Simulation summary

cubic In₂O₃, Zn_{In}, In(C2) site, +3 charge state, 2 unpaired electrons, without free-carrier scattering, defect density 1×10^20 cm^-3 by HSE06 (partly with r²SCAN force constants) + T-matrix and Boltzmann transport (remark: the same calculation in r2SCAN missed its lab check on dopants that give free carriers; the defect's scattering is probably a little low; leaves out scattering by the defect's spin or reorientation; rough, as an atom is too loosely held to be harmonic) → reduction of the lattice thermal conductivity at 300 K 33 %, added thermal resistivity at 300 K 38 m K/kW
wurtzite AlN, Niᵢ, charge state +1, 1 unpaired electron, free-carrier scattering neglected, defect concentration 1×10²⁰ cm⁻³, directionally averaged by PBEsol (partly with r²SCAN force constants) + T-matrix and Boltzmann transport (remark: the same calculation in r2SCAN missed its lab check on dopants that give free carriers; the defect's scattering is probably a little low; leaves out scattering by the defect's spin or reorientation; sensitive to a small gap between the defect's levels) → reduction of the lattice thermal conductivity at 300 K 67 %, added thermal resistivity at 300 K 6.4 m K/kW